Task: estimate the HSE06 result for a neutral Ba vacancy (VBa) in AuBaSbTe3 (space group P21/m, #11) (calculated in a cell of 24 atoms).
Answer: computed gap between filled and empty levels 0.000 eV

Task: estimate the vdW-DF-cx result for a slab model of the (101) surface of PtTe (roughly 14 angstroms thick).
Answer: density of states within about 0.2 eV of the Fermi level 0.099 states/eV per atom

Task: estimate the r²SCAN result for Sn2Ga2Y3 (space group C2/m, #12).
Answer: density of states within about 0.4 eV of the Fermi level 0.548 states/eV per atom, shear modulus (Hill average) 39.86 GPa, Young's modulus (Hill average) 100.6 GPa, Poisson's ratio (Hill average) 0.262, longitudinal speed of sound in a polycrystal 4.480 km/s and transverse speed of sound in a polycrystal 2.543 km/s

Q: What does HSE06 give for the (001) surface of HfTa6Mo2 (space group C2/m) (9.4 Å film)?
A: The work function is 3.79 eV.

Task: estimate the PBEsol result for a neutral As vacancy (site 4 of 7) in InGa5AlAs7 (space group R3m) (42-atom cell, from the pure elements) (remark: doubtful: the cells may differ in a second way, such as a distortion that only some of them made, so their differences needn't come from the stated change).
Answer: formation energy 2.95 eV

Q: What does HSE06 give for a slab model of the (001) surface of MnSnAgTe3 (~9 Å thick, indexed on the ordered crystal's axes)?
A: The density of states within about 0.2 eV of the Fermi level is 0.173 states/eV per atom, the spin polarisation near the Fermi level is 97.44 % and the largest spin moment on one atom is 4.368 μB.

Task: estimate the PBEsol result for Al5Fe6Mn (space group Cmmm, #65).
Answer: lowest optical phonon at the zone centre (negative if imaginary) 125.7 cm⁻¹

Task: estimate the HSE06 result for Ba replacing Ca (Ba(Ca)) in V2CaO5 (space group P21/m, #11) (1 out of 4).
Answer: computed gap between filled and empty levels 3.318 eV, net spin moment of the cell 0.000 μB and largest spin moment on one atom 0.777 μB

Task: estimate the PBEsol result for Ti2Zr2Hf3N7 (space group C2/m, #12).
Answer: volume 11.0 Å³ per atom

Q: What does LDA give for the neutral Rb self-interstitial (Rb(i)) in Rb2GeF6 (rubidium hexafluorogermanate) (space group P63mc, #186) (36-atom cell, chemical potentials of the pure elements) (remark: doubtful: it includes the strain energy of another functional's geometry)?
A: The formation energy is 0.27 eV.

Q: What does HSE06 give for a neutral Al vacancy (site 2 of 2) in Sc2InAl2N5 (space group Imm2) (50-atom cell) (remark: doubtful: the moment doesn't fit the electron count, so bands are partly filled on this k-mesh)?
A: The computed widest gap near the Fermi level is 1.380 eV, the computed gap between filled and empty levels is 0.000 eV, the net spin moment of the cell is 2.75 μB and the largest spin moment on one atom is 0.570 μB.

Task: estimate the HSE06 result for Al replacing Ga (AlGa) (site 2 of 3) in Ga4AuPd3Ca2 (space group C222, #21) (1 out of 12) (remark: doubtful: it includes the strain energy of another functional's geometry).
Answer: substitution energy -0.36 eV

Q: What does HSE12s give for Cd replacing Zr (CdZr) (6-fold site) in AlZr3C2 MAX phase (1 out of 18)?
A: The density of states within about 0.4 eV of the Fermi level is 0.245 states/eV per atom.

Q: What does r²SCAN give for a neutral C interstitial defect (C(i)) in Mo7W5 (space group P2/m, #10) (supercell size: 24 atoms, chemical potential limit: W-rich)?
A: The formation energy is 1.64 eV.

Q: What does r²SCAN give for a neutral C vacancy (VC) (site 3 of 4) in Ta5Zr3C8 (space group C2/m, #12) (48-atom cell, chemical potentials of the pure elements)?
A: The formation energy is 0.72 eV.

Task: estimate the r²SCAN result for Au replacing Zn (AuZn) (site 3 of 5) in Zn7AgBa2 (space group P-4m2, #115) (1 out of 28).
Answer: substitution energy -0.77 eV

Q: What does vdW-DF3-opt2 give for the (101) surface of Ba5Zn4Ga (space group P4/mmm) (11.7 Å film)?
A: The work function is 3.01 eV.

Q: What does MS-PBEl give for the OsThSi3(100) surface (space group I4mm, #107) (8.4 Å thick)?
A: The density of states within about 0.2 eV of the Fermi level is 0.511 states/eV per atom.

Q: What does PET-MAD-S 1.6 (machine-learned potential) give for ordered Mg0.25Cd0.75S0.25Se0.75 (space group Cm, #8)?
A: The formation energy is -0.96 eV per atom.

Q: What does r²SCAN give for Mn9Si2Ge (space group P-3m1, #164)?
A: The magnetic moment is 2.22 μB per atom.

Q: What does r²SCAN give for a neutral Co vacancy (VCo) (site 3 of 3) in Co5Ge (space group Cmmm, #65) (supercell size: 36 atoms, chemical potential limit: Co-rich)?
A: The formation energy is 1.37 eV.

Task: estimate the optB88-vdW result for PdIrLaAs2 (space group P4/nmm, #129).
Answer: density of states within about 0.4 eV of the Fermi level 0.436 states/eV per atom

Q: What does PBEsol give for KCl2 (space group C2/m)?
A: The volume is 30.7 Å³ per atom.

Q: What does HSE06 give for Ga2CuAuO4 (space group P-6m2, #187)?
A: The computed band gap is 1.45 eV.

Q: What does PBEsol give for the MoTa7(11-20) surface (space group R-3m, #166) (9.2 Å thick)?
A: The density of states within about 0.2 eV of the Fermi level is 1.163 states/eV per atom.

Task: estimate the r²SCAN result for the Cu5Ni4(110) surface (space group I4/mmm, #139) (10.5 Å thick).
Answer: magnetic moment 0.26 μB per atom

Task: estimate the HSE06 result for Ga2AlAg3S6 (space group P31m, #157).
Answer: shear modulus (Hill average) 26.90 GPa, Young's modulus (Hill average) 72.44 GPa, energy of mixing from AgAlS2 and AgGaS2 in the P3m1 structure 1.098 meV/atom, Poisson's ratio (Hill average) 0.346, longitudinal speed of sound in a polycrystal 4.765 km/s and transverse speed of sound in a polycrystal 2.310 km/s

Q: What does OFR2 give for a neutral Sr vacancy (VSr) in CuAgSrGe2 (space group I-4m2, #119) (25-atom cell, chemical potentials of the pure elements) (remark: doubtful: it includes the strain energy of another functional's geometry)?
A: The formation energy is 3.91 eV.

Q: What does PBEsol give for a (001) film of ScVSb (about 13 Å thick (on the ordered crystal's own axes), with Hf for the outermost Sc)?
A: The density of states within about 0.2 eV of the Fermi level is 0.803 states/eV per atom, the spin polarisation near the Fermi level is 2.81 % and the largest spin moment on one atom is 0.314 μB.

Task: estimate the MACE-MPA-0 (machine-learned potential) result for Fe replacing Mn (FeMn) (next to 3 Mn, 12 Ni and 1 Sc) in Ni8Mn3Sc (space group P3m1, #156) (1 out of 9).
Answer: substitution energy 0.41 eV

Q: What does MACE-MPA-0 (machine-learned potential) give for IrBaSO (space group P21/m, #11) (remark: doubtful: it relaxed to a cell whose proportions differ from the given one's by over 8%)?
A: The volume is 20.8 Å³ per atom.

Q: What does HSE06 give for the Al2InNP2(100) surface (space group I-4m2, #119) (5.6 Å thick)?
A: The computed smallest direct gap is 0.878 eV.